First-principles data

Formula & Space group & System & Theory & Remark & Result \\
\hline
LiCaUF8 & I-4 & - & r2SCAN+U and HSE06 & signs depend on the cell's orientation & e14 coefficient 0.33 C m⁻²; e15 coefficient 0.12 C m⁻²; e31 coefficient -0.12 C m⁻²; e36 coefficient -0.21 C m⁻² \\
AgIn(SeO$_4$)$_2$ & C2/m, monoclinic & calculated at 300 K & r2SCAN & - & phonon thermal conductivity in the a direction inside one 100 nm grain 0.85 W/(m·K); κ$_L$ along b in a single 100 nm grain 1.5 W/(m·K); c-axis κ$_{ph}$ within one 100 nm crystallite 0.74 W/(m·K) \\
Zn$_5$TeSe$_4$ & R3m, rhombohedral & - & r2SCAN & - & maximum longitudinal piezoelectric stress coefficient 0.06 C m⁻²; largest longitudinal piezoelectric modulus d 0.7 pC/N; max. piezo charge constant d (shear mode) 1.1 pC/N; magnitude of the hydrostatic piezoelectric strain constant 0.4 pC/N; largest longitudinal open-circuit electric field per unit uniaxial stress 7.5 mV m/N; max. thickness-mode k² 0.0 % \\
diiodine hexaoxide & P$\bar{1}$, triclinic & - & r2SCAN+rVV10 and r2SCAN & - & electron–LO-phonon coupling constant α$_e$ 2.18; polaron binding energy E$_{pol}$ (electron) 132 meV; conduction-band polaron mass 1.2 m_e; Fröhlich polaron coupling constant for holes 4.73; binding energy E$_{pol}$ of a hole polaron 303 meV; effective longitudinal optical phonon frequency 60 meV \\